the gas-phase reaction AlF3(PMe3) → AlF3 + PMe3 by ωB97M-V//PBE0-D3(BJ) (remark: this method missed its lab check) => BDE at 298 K 142.5 kJ/mol, free energy change ΔG for the reaction at 298 K, 1 bar 99 kJ/mol, free energy change ΔG for the reaction at 500 K, 1 bar 66 kJ/mol, free energy change ΔG for the reaction at 700 K, 1 bar 34 kJ/mol
gas-phase reaction Nb(iPr)F4 → NbF4 + iPr by PBE0-D3(BJ) (remark: not checked against measurements) => BDE at 298 K 198.3 kJ/mol, reaction entropy change at 298 K, 1 bar 185 J/(mol K)
gas-phase reaction MgPhCl → MgCl + Ph by r²SCAN-D4//PBE0-D3(BJ) (remark: not checked against measurements) => BDE at 298 K 270.7 kJ/mol
gas-phase reaction TeCl2 → TeCl + Cl by ωB97M(2)//PBE0-D3(BJ) (remark: spin-orbit coupling is treated only roughly) => BDE at 298 K 247.4 kJ/mol
gas-phase reaction Bi(tBu)3 → Bi(tBu)2 + tBu by r²SCAN-D4//PBE0-D3(BJ) (remark: not checked against measurements) => BDE at 298 K 139.7 kJ/mol
gas-phase reaction Bi(NEt2)3 → Bi(NEt2)2 + NEt2 by ωB97M-V//PBE0-D3(BJ) (remark: not checked against measurements) => BDE at 298 K 182.3 kJ/mol, free energy change ΔG for the reaction at 298 K, 1 bar 118 kJ/mol, free energy change ΔG for the reaction at 500 K, 1 bar 75 kJ/mol, free energy change ΔG for the reaction at 700 K, 1 bar 32 kJ/mol
gas-phase reaction TaF5(OMe2) → TaF5 + Me2O by PBE0-D3(BJ) (remark: not checked against measurements) => BDE at 298 K 94.6 kJ/mol, reaction entropy change at 298 K, 1 bar 151 J/(mol K)
gas-phase reaction Hf(NMe2)3(NEtMe) → Hf(NMe2)3 + NEtMe by CCSD(T)//PBE0-D3(BJ) (remark: not checked against measurements) => BDE at 298 K 399.3 kJ/mol
gas-phase reaction BaCl2 → BaCl + Cl by ωB97M(2)//PBE0-D3(BJ) (remark: not checked against measurements) => BDE at 298 K 475.1 kJ/mol
gas-phase reaction GeCl3(OAc) → GeCl3 + OAc by ωB97M-V//PBE0-D3(BJ) (remark: not checked against measurements) => BDE at 298 K 369.7 kJ/mol, free energy change ΔG for the reaction at 298 K, 1 bar 313 kJ/mol, free energy change ΔG for the reaction at 500 K, 1 bar 272 kJ/mol, free energy change ΔG for the reaction at 700 K, 1 bar 233 kJ/mol
gas-phase reaction Ta(CF3)Cl4 → Ta(CF3)Cl3 + Cl by ωB97M(2)//PBE0-D3(BJ) => BDE at 298 K 364.8 kJ/mol
gas-phase reaction Ta(NMe2) → Ta + NMe2 by ωB97M-V//PBE0-D3(BJ) (remark: not checked against measurements; spin-orbit coupling is treated only roughly) => BDE at 298 K 291.4 kJ/mol, free energy change ΔG for the reaction at 298 K, 1 bar 252 kJ/mol, free energy change ΔG for the reaction at 500 K, 1 bar 226 kJ/mol, free energy change ΔG for the reaction at 700 K, 1 bar 201 kJ/mol
the gas-phase reaction Hf(OMe)3(OSiMe3) → Hf(OMe)3 + OSiMe3 by r²SCAN-D4//PBE0-D3(BJ) (remark: not checked against measurements) => BDE at 298 K 541.9 kJ/mol
the gas-phase reaction TeMe(iBu) → TeMe + iBu by ωB97M(2)//PBE0-D3(BJ) (remark: spin-orbit coupling is treated only roughly) => BDE at 298 K 223.0 kJ/mol
gas-phase reaction AlMe2Cl(NMe3) → AlMe2Cl + NMe3 by r²SCAN-D4//PBE0-D3(BJ) (remark: this method missed its lab check) => BDE at 298 K 132.3 kJ/mol
gas-phase reaction Te(iPr)2 → Te(iPr) + iPr by ωB97M-V//PBE0-D3(BJ) => BDE at 298 K 202.5 kJ/mol, free energy change ΔG for the reaction at 298 K, 1 bar 142 kJ/mol, free energy change ΔG for the reaction at 500 K, 1 bar 100 kJ/mol, free energy change ΔG for the reaction at 700 K, 1 bar 58 kJ/mol